DFT results

| compound | symmetry | case | method | adsorption energy of N by r2SCAN [eV] |
|---|---|---|---|---|
| CaIn2(10-12) | P6_3/mmc | slab: large | r2SCAN meta-GGA | -0.22 |